{"formula": "tetragonal scandium ruthenium nickel silicide ScRuNiSi2 (100) surface", "sg": "I-4m2, no. 119", "case": "film 5.8 angstroms in thickness", "xc": "optPBE-vdW", "remark": "doubtful: it includes the strain energy of another functional's geometry", "surface energy per unit area [J/m^2]": 2.1}
{"formula": "cubic cobalt nickel zinc germanide CoNiZnGe (110) surface", "sg": "F-43m, no. 216", "case": "film 6.0 angstroms in thickness", "xc": "BEEF-vdW", "remark": "doubtful: it includes the strain energy of another functional's geometry", "surface energy per unit area [J/m^2]": 1.1}
{"formula": "hexagonal intermetallic SrPd2Al (10-10) surface", "sg": "P63/mmc, no. 194", "case": "film 7.5 angstroms in thickness", "xc": "r²SCAN", "surface energy per unit area [J/m^2]": 1.2}
{"formula": "TiSi2-type Al2Ru (010) surface", "case": "film 10.0 angstroms in thickness", "xc": "r2SCAN+rVV10", "remark": "doubtful: it includes the strain energy of another functional's geometry", "surface energy per unit area [J/m^2]": 2.8}
{"formula": "tetragonal intermetallic RhCo2Pt (100) surface", "sg": "I-4m2, no. 119", "case": "film 5.5 angstroms in thickness", "xc": "HSE06", "remark": "doubtful: it includes the strain energy of another functional's geometry", "surface energy per unit area [J/m^2]": 1.8}
{"formula": "Rh4CuAl5", "sg": "P4/mmm", "case": "(101) surface, 11.6 Å film", "xc": "PBEsol", "surface energy per unit area [J/m^2]": 2.7}
{"formula": "trigonal magnesium zinc oxide MgZn2O3 (10-10) surface", "sg": "P-3m1, no. 164", "case": "film 10.4 angstroms in thickness", "xc": "PBEsol", "surface energy per unit area [J/m^2]": 2.4}
{"formula": "BaInP", "sg": "P4/nmm", "case": "(100) surface, 11.3 Å film", "xc": "PBEsol", "surface energy per unit area [J/m^2]": 0.6}
{"formula": "triclinic GaInB2As4 (010) surface", "sg": "P1, no. 1", "case": "film 5.5 angstroms in thickness", "xc": "SevenNet-0 (machine-learned potential)", "surface energy per unit area [J/m^2]": 0.4}
{"formula": "orthorhombic intermetallic Ba3Ag5 (110) surface", "sg": "Cmcm, no. 63", "case": "film 8.9 angstroms in thickness", "xc": "r²SCAN", "remark": "doubtful: it includes the strain energy of another functional's geometry", "surface energy per unit area [J/m^2]": 0.6}
{"formula": "tetragonal intermetallic RuPt2Ni2Al5 (110) surface", "sg": "P4mm, no. 99", "case": "film 4.2 angstroms in thickness", "xc": "HSE06", "remark": "doubtful: it includes the strain energy of another functional's geometry", "surface energy per unit area [J/m^2]": 1.7}
{"formula": "tetragonal barium scandium oxide Ba2ScO4 (001) surface", "sg": "I4/mmm, no. 139", "case": "film 6.6 angstroms in thickness", "xc": "r²SCAN", "surface energy per unit area [J/m^2]": 0.5}
{"formula": "L12 Cu3Ag (111) surface", "case": "film 8.6 angstroms in thickness", "xc": "LDA (VWN)", "remark": "doubtful: it includes the strain energy of another functional's geometry", "surface energy per unit area [J/m^2]": 1.5}
{"formula": "Ga2Al3As5", "sg": "Cm", "case": "(010) surface, 8.0 Å film", "xc": "PBEsol", "surface energy per unit area [J/m^2]": 0.8}
{"formula": "rhombohedral InSbSe2 (10-10) surface", "sg": "R-3m, no. 166", "case": "film 12.0 angstroms in thickness", "xc": "r²SCAN", "surface energy per unit area [J/m^2]": 0.2}
{"formula": "tetragonal intermetallic Ba3LaAg4 (110) surface", "sg": "P4/mmm, no. 123", "case": "film 13.9 angstroms in thickness", "xc": "HISS", "remark": "doubtful: it includes the strain energy of another functional's geometry", "surface energy per unit area [J/m^2]": 0.5}
{"formula": "monoclinic cesium barium cadmium selenide Cs2BaCd2Se4 (010) surface", "sg": "C2/m, no. 12", "case": "film 8.9 angstroms in thickness", "xc": "r2SCAN+SOC", "remark": "doubtful: it includes the strain energy of another functional's geometry", "surface energy per unit area [J/m^2]": 0.4}
{"formula": "rhombohedral palladium nickel antimonide Pd3NiSb8 (0001) surface", "sg": "R-3, no. 148", "case": "film 11.1 angstroms in thickness", "xc": "LDA", "remark": "doubtful: it includes the strain energy of another functional's geometry", "surface energy per unit area [J/m^2]": 1.1}
{"formula": "rhombohedral intermetallic BaNiGa2 (10-10) surface", "sg": "R-3m, no. 166", "case": "film 6.0 angstroms in thickness", "xc": "r²SCAN", "surface energy per unit area [J/m^2]": 1.0}
{"formula": "SrHOCl", "sg": "P63mc", "case": "(11-20) surface, 4.1 Å film", "xc": "r2SCAN+D4", "remark": "doubtful: it includes the strain energy of another functional's geometry", "surface energy per unit area [J/m^2]": 0.5}
{"formula": "orthorhombic intermetallic LaSc2Ga4 (100) surface", "sg": "Immm, no. 71", "case": "film 10.2 angstroms in thickness", "xc": "r²SCAN", "surface energy per unit area [J/m^2]": 1.4}
{"formula": "ThIrAl", "sg": "P-62m", "case": "(10-10) surface, 6.2 Å film", "xc": "r2SCAN+D3(BJ)", "surface energy per unit area [J/m^2]": 1.8}
{"formula": "orthorhombic intermetallic Mg3IrCu (100) surface", "sg": "Cmcm, no. 63", "case": "film 8.9 angstroms in thickness", "xc": "PBEsol", "surface energy per unit area [J/m^2]": 1.1}
{"formula": "monoclinic intermetallic Ca3Pt4Ga2 (110) surface", "sg": "C2/m, no. 12", "case": "film 7.8 angstroms in thickness", "xc": "vdW-DF-cx", "remark": "doubtful: it includes the strain energy of another functional's geometry", "surface energy per unit area [J/m^2]": 1.3}